First-principles data

- aqueous conversion of [Sn(NH2OH)(H2O)5]²⁺ (distorted pentagonal pyramidal, singlet, ligand bound by 1 O on N, protonated at amine N) to [Sn(NH2OH)(H2O)3]²⁺ (seesaw, singlet, ligand bound by 1 O on N, protonated at amine N), balanced by liquid water; ligand, in any protonation state: hydroxylamine: r²SCAN-D4/SMD//B3LYP-D4 with no outer waters (remark: not checked against measurements) standard Gibbs energy difference (products − reactants) at 25 °C -3.4 kJ/mol
- aqueous conversion of [Ni(C2H5O7P2)(H2O)4]⁻ (octahedral, triplet, ligand bound by 2 phosphoryl O, protonated at alcohol O and phosphoryl O) to [Ni(C2H5O7P2)(H2O)3]⁻ (octahedral, triplet, ligand bound by 3 phosphoryl O, protonated at alcohol O and phosphoryl O), balanced by liquid water; ligand, in any protonation state: 1-hydroxyethane-1,1-diphosphonate: LC-ωPBE-D3(BJ)/SMD//B3LYP-D4 with no outer waters (remark: not checked against measurements) standard Gibbs energy difference (products − reactants) at 25 °C 0.7 kJ/mol